| Crystal | Symmetry | System | Theory | Remark | Engineering strain at the peak of the tensile stress–strain curve [%] |
|---|---|---|---|---|---|
| rhombohedral alumina | R-3c, #167 | corundum structure, uniaxial tension along [2-1-13], all other stress components relaxed | DFT-PBEsol | not checked against measurements | 10 |
| cubic gold | Fm-3m, #225 | tensile axis ∥ [100], all other σ_ij = 0 | RPBE | not checked against measurements; in r2SCAN an instability sets in before the peak | 30 |
| cubic indium phosphide | F-43m, #216 | tensile axis ∥ [100], all other σ_ij = 0 | RPBE | not checked against measurements | 35 |
| hexagonal titanium | P6_3/mmc, #194 | tensile axis ∥ [2-1-10], all other σ_ij = 0 | DFT (r2SCAN) | not checked against measurements; in r2SCAN the structure is unstable, or nearly so, even before it's strained; sensitive to the electronic smearing; earlier instabilities weren't tested | 6.2 |